DFT results

crystal  symmetry  theory  m_e* [m_e]
Cd2Ti3O8  C2/m  r²SCAN  1.80
KAgSn2Br6  P1, triclinic  r2SCAN+rVV10  0.77
Rb2Pt(SeO3)2  C2/m, monoclinic  r2SCAN+rVV10  2.00
NaBa2Ni3O6  C2/m, monoclinic  r2SCAN+U  25.00
Sr2ScInSe5  Cmc21, orthorhombic  r2SCAN+rVV10  0.53
Gd2NCl3  Pbcn  r²SCAN  17.00
TlAgMnI4  I-4  r2SCAN+U+rVV10  1.20
Fe2InSnO6  P1, triclinic  r2SCAN+U  0.33
Cs2PtF5  P4/mmm  r²SCAN  0.47
Cu2GaAlO2(AsO4)2  P21, monoclinic  r²SCAN  22.00
C14H13NOS  P21, monoclinic  r2SCAN+rVV10  7.40
Ga3O3(PO4)  R3m  r²SCAN  0.36
LiAg2VSe4  I-42m, tetragonal  r2SCAN+rVV10  0.65
K2NaBAs2  C2/m, monoclinic  r2SCAN+rVV10  1.00
LiAtO3  P63, hexagonal  r²SCAN  0.61
Cs2PbUS4  P2/m, monoclinic  r2SCAN+rVV10  5.10
Hg3GeS2F6  P-3m1, trigonal  r2SCAN+rVV10  0.64
Y3Mg2Sb3O14  R-3m, rhombohedral  r²SCAN  0.43
C2H5BrN6PbS  P21/c, monoclinic  r2SCAN+rVV10  2.70
CoMnSc2O6  P21/c  r2SCAN+U  3.20
Na5GdMo4O16  I41/a, tetragonal  r²SCAN  5.30
CuFeF6  R-3, rhombohedral  r2SCAN+U  3.60
Li3Sc3HfSe8  R-3m, rhombohedral  r²SCAN  0.72
KAgSrCl4  P21/m, monoclinic  r2SCAN+rVV10  0.49
Ba2CdS3  Pnma, orthorhombic  r2SCAN+rVV10  0.53
Sr2Ge2S5  P21/c, monoclinic  r²SCAN  0.95
RbNaReBr6  P-31c, trigonal  r2SCAN+rVV10  9.70
TeSeO  P21/m, monoclinic  r2SCAN+rVV10  0.26
GaPO2S2  P1, triclinic  r²SCAN  0.94
Pb2CuO2BrCl  Cm, monoclinic  r2SCAN+rVV10  1.80
NiFe2Ti3(PO4)6  P1  r2SCAN+U  25.00
Mg3BiSb  P-1  r2SCAN+rVV10  0.37